Calculated properties

Formula  System  Theory  Remark  Result
low-density a-InGaZnO4 containing one V_O, ρ = 5.53 g cm⁻³  168-atom sample no. 4, Fermi level at the conduction band minimum, against ½O2  HSE06 (relaxed in HSE06)  a learned potential made the glass; not checked against measurements; corrected for the glass's own relaxation  E_f + Em (lowest formation energy, long-range migration barrier), q = +2 3.92 eV
amorphous mixed oxide of indium, gallium and zinc in the atomic proportions 5:1:6  O atom (bonded to 2 In and 1 Zn; 2.63 Å from the defect) at interstitial H (charge +1; as a hydroxyl; nearest metals In at 2.6 Å, In at 2.6 Å, In at 2.7 Å, In at 2.8 Å and Zn at 3.5 Å)  r2SCAN meta-GGA  such values missed their lab check; a learned potential made the glass; includes a lasting rearrangement of the glass; the sign means little, as η is near 1  NQCC C_Q for ¹⁷O -5.13 MHz; EFG tensor asymmetry 0.91
bare W(110) slab  reaction AlMe2(OiPr) → AlC4H10O* + CH3* (AlMe2(OiPr) = isopropoxodimethylaluminium) at a full inhibitor layer of aniline (bound by aniline → C6H6N* + ½ H2; 2.0 per nm²), 1.48 nm² cell  rev-vdW-DF2//r2SCAN+rVV10  not checked against measurements; a higher saddle may lie on the way  ΔETS (vs. separated reactants) -1.27 eV; ΔE‡ (from the adsorbed state) 0.13 eV; shift of the transition-state energy by the inhibitor, inhibited less uninhibited surface, each at its best site 1.28 eV
clean Si(001)-2×1, strained by +1.5% in its plane  reaction Sn (adatom) + Si (top layer) → Sn (top layer) + Si (adatom) (incorporation of an adatom), 2.44 nm² cell  rev-vdW-DF2//r2SCAN+rVV10  not checked against measurements  incorporation energy E_inc, negative for favourable incorporation 0.19 eV
LaF3(0001)  reaction La* + 3 F* + 2 NH3(g) → La vacancy + LaF3(NH3)2(g) at a top La atom (originally bonded to 9 F), 1.33 nm² cell  ωB97M-V//r2SCAN+rVV10  not checked against measurements  net reaction energy per atom removed 4.68 eV
zinc blende GaN with Mg on 8.33% of the cation sites and Nb on 4.17% of the cation sites  stress-free, one quasi-random Ga42Mg4Nb2N48 cell  r2SCAN+rVV10  -  volume/cation 23.12 Å3
N_O defect in a-In-Ga-Zn-O with a cation ratio of In:Ga:Zn = 3:2:1  at an O site originally bonded to Ga at 1.88 Å, Zn at 2.15 Å, In at 2.17 Å, Ga at 2.25 Å  HSE06 (relaxed in HSE06)  a learned potential made the glass; not checked against measurements, and a related check on crystals missed; one site in one model  transition level ε(+/0) measured down from the CBM 1.24 eV; transition level ε(0/-) measured down from the CBM 1.19 eV; transition level ε(+/-) measured from the VBM 1.31 eV; transition level ε(+/0) measured from the VBM 1.28 eV; transition level ε(0/-) measured from the VBM 1.33 eV
surface-fluorinated monoclinic HfO2(-111) (F coverage: 18.3 atoms/nm²)  reaction Hf(hfac)2* + 2 F* → Hf vacancy + HfF2(hfac)2(g) at a top Hf atom (originally bonded to already come out onto the surface, 6.3 Å from its site, and has 6 F), in a rebuilt form of the surface, 1.31 nm² cell  r2SCAN+rVV10  not checked against measurements; crowded by its periodic images; the surface has many rebuilt forms, and lower ones may exist; the surface is metastable, as it has a lower form  E_des(etch product) 3.82 eV